Calculated properties

With r2SCAN, we obtain for tetragonal Al1 Ge1 Sc1 in P4/nmm, No. 129 a volume per atom of 18 Å³/atom.
Calculations on orthorhombic Al3 Mn1 in Fmmm, No. 69 with HISS (remark: doubtful) yield a volume per atom of 16 Å³/atom.
With HSE06, we obtain for ZrTi2Pd4Sb4 in I-42m a volume per atom of 21 Å³/atom.
Calculations on monoclinic Al2 Ge4 Sr3 in C2/m, No. 12 with r2SCAN yield a volume per atom of 25 Å³/atom.
With rigid-ion Morse (force field), we obtain for triclinic Ge1 O12 Si3 Zn4 in P-1, No. 2 a volume per atom of 9 Å³/atom.
Calculations on Cd2Au2InSn in P-4m2 with PBEsol yield a volume per atom of 23 Å³/atom.
With PET-OMat-S (machine-learned potential), we obtain for monoclinic Al4 Co6 Ga2 In1 Zn1 in C2/m, No. 12 a volume per atom of 14 Å³/atom.
Calculations on monoclinic As8 Mo2 Nb1 Ta1 in Pm, No. 6 with HSE06 yield a volume per atom of 17 Å³/atom.
With PBEsol, we obtain for orthorhombic Ag2 Li1 Pt5 in Fmmm, No. 69 (remark: doubtful: it relaxed to a cell whose proportions differ from the given one's by over 8%) a volume per atom of 15 Å³/atom.
Calculations on PtAg8 in I4/mmm with r2SCAN yield a volume per atom of 17 Å³/atom.
With vdW-DF2, we obtain for PtNiSn2 in P4mm a volume per atom of 22 Å³/atom.
With PBEsol, we obtain for monoclinic Fe1 Ir5 in Cm, No. 8 a volume per atom of 14 Å³/atom.